Computed values

Calculations on a surface Cu atom (bonded to 9 Cu, and to 2 O and Ru of the adsorbate; 0.2 Å below the adsorbate-free surface's top heavy atom) beside the adsorbed product of the step RuO4 → RuO3* + O* on pristine copper (111) substrate (θ = 1.14 nm⁻²) with RPBE ΔSCF on r²SCAN+rVV10 geometries (remark: its lab check passed, but had no case like this; the product may have lower forms) yield a Cu 2p3/2 BE (vs. EF, one-point calibration to experiment) of 932.64 eV and a Cu 2p3/2 core-level shift with respect to the substrate line of -0.17 eV.
Calculations on an In atom (bonded to 5 O and 1 H; to 5 O without the defect; 1.98 Å from the defect) at interstitial H (charge -1; as H on metal; nearest metals Ga at 1.7 Å, In at 2.0 Å, Ga at 3.3 Å, In at 3.3 Å and In at 3.4 Å) in amorphous In-Ga oxide (In:Ga = 1:1) with r2SCAN meta-GGA (remark: such values missed their lab check, which had only other elements; a learned potential made the glass; usually not the lowest form at this charge) yield a ¹¹⁵In nuclear quadrupole coupling constant (C_Q) of -210 MHz and a quadrupole asymmetry parameter η of 0.15.
Calculations on gaseous AlHBr2 (name: dibromohydridoaluminium) with ωB97M-V//ωB97X-D3(BJ) yield an ionisation energy (vertical) of 10.87 eV and an adiabatic ionization energy of 10.30 eV.
Calculations on the gas-phase reaction Sb(iPr)Cl2 → SbCl2 + iPr with a collision-limit estimate on PBE0-D3(BJ) (remark: not checked against measurements) yield a log₁₀ of the upper-bound high-pressure-limit rate coefficient in s⁻¹ at 200 °C of -4.1, a log₁₀ of the upper-bound high-pressure-limit rate coefficient in s⁻¹ at 300 °C of 0.0 and a log₁₀ of the upper-bound high-pressure-limit rate coefficient in s⁻¹ at 400 °C of 2.9.
Calculations on AlH2(hfac) adsorbed on Al-terminated θ-CuAl2(001) (hfac: hexafluoroacetylacetonate) with rev-vdW-DF2 (remark: this method missed its lab check on binding energies) yield a G_ads (harmonic), 10 Pa, 200 °C of -1.23 eV, a G_ads (harmonic), 10 Pa, 300 °C of -0.91 eV and a G_ads (harmonic), 10 Pa, 400 °C of -0.61 eV.
Calculations on the Cl interstitial in 3R-InSe with r²SCAN+rVV10 with HSE06 band edges (remark: a lower state may be missing) yield an E(+/−) - E_VBM of 1.01 eV and an E_CBM - E(+/−) of 0.15 eV.
With rev-vdW-DF2, we obtain for solid Co(C5Me5)(cod) (molecular crystal, SG P21/c, 4 f.u./primitive cell) a ρ of 1.345 g cm⁻³ and a unit cell dimension along the unique axis of 9.123 Å.
Calculations on B at a vacancy trap on the Si sublattice of TiSi (space group #62) with r2SCAN meta-GGA (remark: not checked against measurements) yield a log10 of the vacancy concentration per host atom required to trap 50% of the B at 100 °C of -51.3, a log10 of the vacancy concentration per host atom required to trap 50% of the B at 400 °C of -28.8 and a log10 of the vacancy concentration per host atom required to trap 50% of the B at 800 °C of -18.3.
With RPBE-D3//r²SCAN+rVV10, we obtain for AlMeCl2 adsorbed on bare α-Al2O3(0001) (molecular adsorbate, areal density 0.73 nm⁻²) (remark: not checked against measurements; counts from the monomer, though the vapour can be largely dimers) a binding energy to the surface (negative if bound) of -4.43 eV.
With rev-vdW-DF2, we obtain for the band of the Si-O stretch of OH bonded to Si (mixed with the motion of the slab's own bonds; one mode per cell) at the reacting site after the step O-H* + GaMe3 → O-GaMe2* + CH4 on α-cristobalite SiO2(101) with 4.9 single silanols per nm² (1.6 nm² cell) (remark: not checked against measurements; the product may have lower forms) a surface-normal component of the infrared intensity per cell of 49 km/mol.
With r²SCAN+rVV10, we obtain for an isolated slab with 7 metal-atom layers built from bulk P21/c ZrO2 in the (001) orientation (clean surface) (remark: not checked against measurements) a mean interplanar spacing of cation planes 1 and 2 over both film surfaces, indexed from each surface inwards of 2.658 Å, a mean interplanar spacing of cation planes 2 and 3 over both film surfaces, indexed from each surface inwards of 2.647 Å and a mean interplanar spacing of cation planes 3 and 4 over both film surfaces, indexed from each surface inwards of 2.638 Å.
Calculations on the aqueous conversion of C2H7O7P2⁻ (singlet, closed by a hydrogen bond from an acidic OH to another of its oxygens, protonated at alcohol O and phosphoryl O ×3) to C2H7O7P2⁻ (singlet, protonated at alcohol O and phosphoryl O ×3) (ligand, in any protonation state: 1-hydroxyethane-1,1-diphosphonate) with PBE0-D3(BJ)/SMD//B3LYP-D4 with no outer waters (remark: not checked against measurements) yield a standard Gibbs energy change at 25 °C of 26.3 kJ mol⁻¹.
Calculations on gaseous NbF4(NCO) with PBE0-D3(BJ) yield a shortest centre–ligand Nb–F bond length of 1.838 Å, a longest Nb-F bond length, centre to ligand of 1.866 Å, a Nb-L bond length (L bound through N) of 1.930 Å, an IAO charge on the central Nb of 2.10 e and a q_Bader(Nb), central atom of 3.06 e.
With HSE06 on r²SCAN geometries, we obtain for a Ga atom (bonded to 4 O at 1.84 to 1.89 Å) in amorphous In-Ga-Zn oxide (In:Ga:Zn = 2:1:1) (defect-free, quenched sample 6) (remark: such values missed their lab check; a learned potential made the glass) a quadrupole interaction constant C_Q of the ⁷¹Ga nucleus of -12.5 MHz.
Calculations on the gas-phase dissociation Si(iPr)4 → Si(iPr)3 + iPr with ωB97M-V//ωB97X-D3(BJ) (remark: not checked against measurements) yield a bond strength (BDE, 0 K) of 3.58 eV.
With ωB97M-V//PBE0-D3(BJ), we obtain for the gas-phase reaction Se(SiMe3)2 + HF → Se(SiMe3)F + SiHMe3 (remark: not checked against measurements) a ΔrH(298 K) of 187.1 kJ mol⁻¹, a ΔG (298 K, 1 bar) of 175 kJ mol⁻¹, a ΔG (500 K, 1 bar) of 166 kJ mol⁻¹ and a ΔG (700 K, 1 bar) of 158 kJ mol⁻¹.
With transition-state theory on r²SCAN+rVV10, we obtain for the reaction [C4H9O3P]H* + Hf(NMe2)4 → [C4H9O3P]Hf(NMe2)3* + HNMe2 (Hf(NMe2)4 = tetrakis(dimethylamido)hafnium) at a full inhibitor layer of butylphosphonic acid (bound by BuPO3H2 → PC4H10O3* + ½ H2; 5.6 per nm²) on clean (100) surface of TiN (supercell area 1.78 nm², p_gas = 10 Pa) (remark: not checked against measurements; from a constrained structure, not a true saddle; its electronic state is in doubt; with estimated vibrations) an Arrhenius activation energy of the reaction from the adsorbed state at 250 °C of 6.36 eV, a log10(A / s⁻¹) for the reaction from the adsorbed state at 250 °C of 7.8 and a decadic logarithm of the rate coefficient in s⁻¹ for reaction out of the adsorbed state at 250 °C of -53.4.
Calculations on Ni(PF3)4(ads) on (Ni,Si)-terminated NiSi(111) (Si precoverage = 13.0 atoms/nm²) (1.54 nm² surface supercell) with rev-vdW-DF2 (remark: the search may have missed a lower arrangement of the layer) yield a q_ads (Bader) of -0.11 e, a ΔΦ (after minus before adsorption) of 0.03 eV and a top harmonic vibrational frequency of the adsorbed species of 891 1/cm.
Calculations on the band of the Ge-H stretch of GeH bonded to three Ge (one mode per cell) at the reacting site before the step O-H* + MoO2Cl2 → O-MoO2Cl* + HCl on Ge(100)-(2×1), with one OH and one H on each dimer, and every OH on the same side of the row (1.3 nm² cell) with r²SCAN+rVV10 yield an avg. bond length (stretching bonds) of 1.539 Å and a Cartesian interatomic force constant along the bond of 15.2 eV/Å².
Calculations on bis(tert-butylimido)bis(dimethylamido)molybdenum adsorbed on a full inhibitor layer of 3-hexyne (bound by hexyne → C6H9* + ½ H2; 3.3 per nm²), less one molecule per cell, on clean (110) surface of molybdenum (1.54 nm² surface unit cell) with transition-state theory on r²SCAN+rVV10 (remark: not checked against measurements; with estimated vibrations) yield an activation energy of non-dissociative desorption at 250 °C (Arrhenius) of 0.83 eV, a log10(A_des / s⁻¹) for molecular desorption at 250 °C of 19.7, a log10 of the molecular desorption rate constant in s⁻¹ at 150 °C of 9.8, a log10 of the molecular desorption rate constant in s⁻¹ at 250 °C of 11.7 and a log10 of the molecular desorption rate constant in s⁻¹ at 350 °C of 13.0.
With ωB97M-V//ωB97X-D3(BJ), we obtain for the gas-phase dissociation SbI2⁻ → SbI + I⁻ (remark: not checked against measurements; a ground state's spin is unsure) a dissociation energy at 0 K of 1.14 eV.
With transition-state theory with Eckart tunneling on CCSD(T)//ωB97X-D3(BJ), we obtain for the gas-phase abstraction RhCl3 + CH3 → RhCl2 + CH3Cl (remark: not checked against measurements; in ωB97M-V at 300 °C it's limited by collisions, so only an upper bound; a ground state's spin is unsure; needs a change of spin, so may be far slower; overstated, as the saddle lies below the reactants; its basis overbinds saddles with such heavy atoms, so the barrier is probably too low) a log_10(k/cm³ molecule⁻¹ s⁻¹) for the S = 1/2 pathway at 100 °C and p → ∞ of -9.2, a log_10(k/cm³ molecule⁻¹ s⁻¹) for the S = 1/2 pathway at 200 °C and p → ∞ of -9.2, a log_10(k/cm³ molecule⁻¹ s⁻¹) for the S = 1/2 pathway at 300 °C and p → ∞ of -9.1 and a log_10(k/cm³ molecule⁻¹ s⁻¹) for the S = 1/2 pathway at 400 °C and p → ∞ of -9.1.
With PBEsol (partly with r²SCAN force constants) + T-matrix and Boltzmann transport, we obtain for a Be atom occupying a C lattice site in 3C-SiC (space group #216) (charge state 0, 2 unpaired spins, defect concentration 1e20 cm⁻³, at 300 K in the relaxation time approximation) (remark: the same calculation in r2SCAN missed its lab check; leaves out scattering by the defect's spin or reorientation; may not be converged in the phonon mesh; from a small supercell, whose images affect the defect strongly) a vibrational frequency below which modes carry 50% of the phonon heat flux of 1.9 THz and a phonon mean-free-path threshold below which 50% of heat conduction occurs of 1200 nm.
Calculations on orthorhombic Pca2_1 ZrO2 with La and Si on 6.25% and 3.12% of the cation sites and compensating V_O on 1.56% of the O sites (zero pressure, single Zr29La2SiO63 SQS realization, uniform (no nucleation or domain walls) switching through the tetragonal phase) with DFT-LDA (remark: the same calculation in r2SCAN+rVV10 missed its lab check; probably an upper bound; real films switch at far lower fields) yield an intrinsic coercive field from the maximum slope of the switching path, forward of 12.6 MV/cm and an intrinsic Ec from the steepest slope of the path (backward) of 10.1 MV/cm.